Simulation summary

Q: What does HSE give for a slab model of the (110) surface of Pb₃S₂I₂ (about 12 Å thick (on the ordered crystal's own axes), with Ge for the outermost Pb)?
A: The calculated minimum direct band gap is 2.662 eV.

Q: What does MACE-MPA-0 (machine-learned potential) give for neutral As on the Sb site (site 1 of 3) in trigonal In₃AlAsSb₃ (P3m1) (32-atom cell, from the pure elements)?
A: The ΔEf is -0.27 eV.